First-principles data

Mg2RuZn in No. 44
functional: DFT (r2SCAN)
elastic tensor component C44: 33.6 GPa
elastic tensor component C55: 77.0 GPa
elastic tensor component C66: 89.7 GPa

Ti3InO in No. 63
functional: DFT (r2SCAN)
elastic tensor component C44: 40.7 GPa
elastic tensor component C55: 77.0 GPa
elastic tensor component C66: 85.4 GPa

Zr6IrSb2 in No. 189
functional: DFT (r2SCAN)
elastic tensor component C11: 214 GPa
elastic tensor component C12: 93.2 GPa
elastic tensor component C13: 82.7 GPa
elastic tensor component C33: 192 GPa
elastic tensor component C44: 80.9 GPa

LaMg2AuGe in No. 107
functional: DFT (r2SCAN)
elastic tensor component C11: 123 GPa
elastic tensor component C12: 41.3 GPa
elastic tensor component C13: 46.6 GPa
elastic tensor component C33: 122 GPa
elastic tensor component C44: 42.2 GPa
elastic tensor component C66: 46.7 GPa

C9H12OS5 in No. 2
functional: r2SCAN+rVV10
elastic tensor component C11: 30.6 GPa
elastic tensor component C12: 8.9 GPa
elastic tensor component C13: 7.1 GPa
elastic tensor component C22: 14.7 GPa
elastic tensor component C23: 9.0 GPa
elastic tensor component C33: 21.1 GPa

MnMoF6 in No. 2
functional: r2SCAN+U
elastic tensor component C45: 0.0 GPa
elastic tensor component C46: 3.1 GPa
elastic tensor component C56: -17.1 GPa

PdAlF6 in No. 2
functional: DFT (r2SCAN)
elastic tensor component C45: -5.4 GPa
elastic tensor component C46: 15.6 GPa
elastic tensor component C56: 27.3 GPa

Sc2Ti2C3 in C2/m
functional: DFT (r2SCAN)
elastic tensor component C11: 312 GPa
elastic tensor component C12: 77.9 GPa
elastic tensor component C13: 71.8 GPa
elastic tensor component C22: 316 GPa
elastic tensor component C23: 61.1 GPa
elastic tensor component C33: 311 GPa